When YGa3 (space group I4/mmm) is calculated with PET-OMat-S (machine-learned potential), the heat of formation is -0.49 eV atom⁻¹.

We ran GGA-PBEsol on Mn4NiCu5 (space group P3m1) (remark: not the ground state; doubtful) and found that its heat of formation is 0.12 eV atom⁻¹.

We ran GGA-PBEsol on GdRhGa (space group Cmcm) and found that its heat of formation is -0.83 eV atom⁻¹.

When KZrTe2 (space group R3m) is calculated with DFT-LDA, the heat of formation is -1.02 eV atom⁻¹.

When Co3Pt2Fe3 (space group R-3m) is calculated with HSE, the heat of formation is -0.36 eV atom⁻¹.

When Sr3Pd3Ga2Sn (space group Imm2) is calculated with SevenNet-l3i5 (machine-learned potential), the heat of formation is -0.66 eV atom⁻¹.

We ran BEEF-vdW on Ga3BN2Sb2 (space group Pm) (remark: doubtful: it includes the strain energy of another functional's geometry) and found that its heat of formation is -0.03 eV atom⁻¹.

We ran optB88-vdW on PbGe2SSe2 (space group P3m1) and found that its heat of formation is -0.43 eV atom⁻¹.

When Ba4AgAu2Bi (space group R-3m) is calculated with GGA-PBEsol, the heat of formation is -0.62 eV atom⁻¹.

We ran GGA-PBEsol on Ni8AgIn3 (space group P-6m2) and found that its heat of formation is 0.05 eV atom⁻¹.

When KAlTe2 (space group Cccm) is calculated with GGA-PBEsol, the heat of formation is -0.70 eV atom⁻¹.

We ran PBEsol+D3(BJ) on Bi2TeSeS (space group C2/m) and found that its heat of formation is -0.44 eV atom⁻¹.

When La2CoPtGa4Al8 (space group I4/mmm) is calculated with GGA-PBEsol, the heat of formation is -0.63 eV atom⁻¹.

When Sc4GeTe3 (space group Pm-3m) is calculated with r²SCAN, the heat of formation is -1.20 eV atom⁻¹.

When TiPo (space group P63/mmc) is calculated with PBEsol+SOC (remark: doubtful: it includes the strain energy of another functional's geometry), the heat of formation is 0.07 eV atom⁻¹.

We ran r²SCAN on Ni5Al6 (space group Immm) and found that its heat of formation is -0.64 eV atom⁻¹.